Computed values

wolframite-type InVO4(001), thickness t = 4.9 Å
functional: PBEsol+U
calculated smallest direct gap: 2.822 eV

monoclinic Mo4S5Te3 [No. 6], Se-on-Te substitution (site 1 of 3), sublattice concentration 1/6
functional: DD-PBE0
calculated widest gap near the Fermi level: 0.952 eV
calculated gap between filled and empty levels: 0.952 eV

SnGe3C2 [P3m1]
functional: GGA-PBEsol
volume: 16.8 Å³ per atom

Cr2Rh3Zn [P4/mmm], (101) surface, 11.3 Å film
functional: v2-sregTM
remark: doubtful
work function: 4.38 eV

trigonal CoNi2Cu2 [No. 164]
functional: PET-OMat-S (machine-learned potential)
shear modulus (Hill average): 73.31 GPa
Young's modulus (Hill average): 192.8 GPa
elastic constant C11: 292.8 GPa
elastic constant C12: 135.3 GPa
elastic constant C13: 96.61 GPa
elastic constant C33: 317.5 GPa

GaAl4N5 [I4/m], Hg substituting for Ga, 1 in 4
functional: mTASK
net spin moment of the cell: 0.925 μB
largest spin moment on one atom: 0.154 μB

Sc6Fe3Zn3BC2 [C2/m]
functional: SevenNet-l3i5 (machine-learned potential)
energy of formation: -0.36 eV per atom

cubic Sr2ZrMnO6 [No. 225], N-on-O substitution, sublattice concentration 1/24
functional: HSE
remark: not the ground state; doubtful
calculated widest gap near the Fermi level: 1.552 eV
calculated gap between filled and empty levels: 1.552 eV
net spin moment of the cell: 11 μB
largest spin moment on one atom: 2.888 μB

rhombohedral ScBr3 [No. 148]
functional: DFT-LDA
calculated band gap: 2.78 eV
lab value: optical gap = 3.5 eV (p to d band edge, approximate, optical absorption)

orthorhombic Pb5S2SeTe2(010) [No. 44], thickness t = 12.4 Å
functional: mTASK
ionization potential: 4.37 eV

tetragonal Ir2CoNiAl4 [No. 123], Ag-on-Ni substitution, sublattice concentration 1/4
functional: PBEsol+DMFT
largest lasting moment of a d shell in the paramagnet: 0.353 μB
largest instantaneous moment of a d shell: 1.365 μB

monoclinic NbMoSe4 [No. 12], isolated sheet, 3-layer
functional: r2SCAN+D3(BJ)
mean distance to the nearest neighbour: 2.545 Å
height between the outermost atoms: 16.21 Å
mean spacing of the layers: 6.419 Å

rock-salt BaO [Fm-3m], Zr substituting for Ba, 1 in 16
functional: r2SCAN-L
calculated widest gap near the Fermi level: 2.075 eV
calculated gap between filled and empty levels: 0.000 eV
lab value: undoped BaO (NaCl structure, Fm-3m): band gap = 3.98 eV (2 K, direct, at X)

tetragonal Co2ZrSi2 [No. 139], Mn-on-Zr substitution, sublattice concentration 1/5
functional: GGA-PBEsol
substitution energy: 3.33 eV

tetragonal Zr2Ir2NiCuAl2 [No. 115], Hf-on-Zr substitution, 25% Hf substitution
functional: DFT-LDA
density of states within about 0.4 eV of the Fermi level: 0.627 states/eV per atom

orthorhombic BiVO4(010) [No. 60], thickness t = 11.9 Å
functional: GGA-PBEsol
ionization potential: 7.37 eV